Within r2SCAN meta-GGA, ordered Sn0.5Ge0.5As0.75P0.25 (space group C2, #5) is found to have a mean distance from the Sn site to its 4 nearest neighbours of 2.851 Å.

Within r2SCAN meta-GGA, AsAu2Ba2BiPt2Sn2 (space group Pm, #6) is found to have a mean distance from the Sn site to its 4 nearest neighbours of 2.714 Å.

Within HSE06 hybrid DFT, Cd3SSe3Sn2Te (space group Cm, #8) is found to have a mean distance from the Sn site to its 4 nearest neighbours of 2.865 Å.